According to r2SCAN, VCr3B8 [P6/mmm, hexagonal] has an electronic density of states near the Fermi level (within about 0.4 eV) of 0.325 states/eV per atom, a spin polarisation in the vicinity of the Fermi level of 16.82 %, a frequency of the highest optical mode at Γ in the computed cell of 919.1 cm^-1, a maximum site-projected spin moment of 2.057 μ_B and a mixing energy relative to VB2 and CrB2 in the P6/mmm structure of -4.470 meV per atom.